Simulation summary

Within hybrid DFT (HSE06), Lu on Hf's site in monoclinic HfO2 in P21/c (charge +1, spin 1, about C1 symmetry, nucleus: O with 2 Hf at 2.10 to 2.27 Å and 1 Lu at 2.25 Å, 2.82 Å from the atom with the most spin) (remark: a lower, rearranged state exists) is found to have a ¹⁷O A-tensor eigenvalue of smallest magnitude of 30.4 MHz, a principal component of A(¹⁷O) with the second-largest magnitude of 35.5 MHz, an oxygen-17 hyperfine interaction tensor eigenvalue farthest from zero of -141 MHz and a core correction A1c to the ¹⁷O Fermi-contact hyperfine coupling of 50.9 MHz.

F on O's site next to Si on Zr's site in monoclinic ZrO2 in P21/c (charge 0, spin 1/2, on the O site with 4 Zr at a mean 2.21 Å, about C1 symmetry, nucleus: O with 1 Si at 1.67 Å and 2 Zr at 2.13 to 2.20 Å, 1.67 Å from the atom with the most spin) was studied in hybrid DFT (HSE06) (remark: this charge is never the stable one), where its ¹⁷O A-tensor eigenvalue of smallest magnitude equals -44.7 MHz, its principal component of A(¹⁷O) with the second-largest magnitude equals -45.6 MHz, its oxygen-17 hyperfine interaction tensor eigenvalue farthest from zero equals -75.4 MHz and its core correction A1c to the ¹⁷O Fermi-contact hyperfine coupling equals 7.25 MHz.